Calculated properties

[r2SCAN meta-GGA] wurtzite magnesium sulfide (P6_3mc, No. 186): ΔE relative to the ZB phase = -8.92 meV atom⁻¹
[DFT (PBEsol)] Ba3RuO5 (Immm): calculated density = 6.744 g/cm³, ⟨dNN⟩ = 2.252 angstrom, lattice parameter a = 3.835 angstrom, cell parameter along the b axis = 6.106 angstrom, lattice constant c = 12.47 angstrom, average distance from the Ru site to its 6 nearest neighbors = 2.011 angstrom
[MACE-MPA-0 (machine-learned potential)] Sn2In5 (C2/m, No. 12), uniaxial strain ε = +1.5% along [100]: mean atomic volume = 27.4 Å^3/atom
[PBEsol+DMFT] ZrCrPt6 (P4/mmm), on the lattice of VCrPt6: largest paramagnetic-state d-shell local moment at long times = 3.587 μ_B, maximum instantaneous local moment of a d shell = 3.806 μ_B